r²SCAN predicts that an H atom (neighbours In at 1.86 Å (which has 5 O), In at 1.88 Å (4 O); nearest O at 2.63 and 2.63 Å) at an O vacancy holding one H (charge +1; as H on metal; the missing O was bonded to 2 In and 1 Zn; nearest metals In at 2.1 Å, In at 2.1 Å, Zn at 2.3 Å, Ga at 2.9 Å and Zn at 3.1 Å) in amorphous InGaZnO4 (remark: such values missed their lab check, which had only other elements; a learned potential made the glass; the structure isn't a minimum in HSE06) has a ²H quadrupole coupling C_Q (eQV_zz/h) of 0.069 MHz and an electric field gradient asymmetry parameter of 0.14.